amorphous ternary oxide containing indium and zinc in a mole ratio of 1 to 2, O atom (bonded to 2 In and 2 Zn at 1.96 to 2.21 Å), undefected host, quenched structure no. 3 by r2SCAN (remark: such values missed their lab check; a learned potential made the glass) -> nuclear quadrupole coupling constant C_Q of ¹⁷O 2.11 MHz, quadrupolar asymmetry parameter ηQ 0.48
polar orthorhombic Hf0.5Zr0.5O2(001) thin film (space group Pca2_1) with silicon-terminated CoSi2(001) top and bottom electrodes shorted together, 8 cation planes thick, ordered alloy, fluorite-type CoSi2 strained to fit the film, abrupt single-domain model, polarization counted from cubic fluorite, with 1/2 N added for each outermost cation at its top interface by TASK on r²SCAN+rVV10 geometries (remark: not checked against measurements; the electrode is strained by up to 5.1%; such voltages were far off in lab checks, mostly with the wrong sign) -> top-minus-bottom electron barrier asymmetry at D = 0, expressed as a voltage -0.47 V